With r2SCAN, we obtain for a Ga atom (neighbours O at 1.82, 1.84, 1.85 and 1.89 Å; nearest metal Zn at 2.71 Å; 4.13 Å from the defect) at an O vacancy (charge +1; the missing O was bonded to 2 In, 1 Ga and 1 Zn; nearest metals Ga at 1.9 Å, Zn at 2.4 Å, In at 2.7 Å, In at 2.8 Å and Zn at 3.4 Å) in amorphous InGaZnO₄ with a low mass density of 4.75 g cm⁻³ (remark: a learned potential made the glass; this form is never the stable one in HSE06) a net s spin on the atom (in its PAW sphere) of 0.002 electrons, a net p spin on the atom (in its PAW sphere) of 0.003 electrons and a net d spin on the atom (in its PAW sphere) of 0.001 electrons.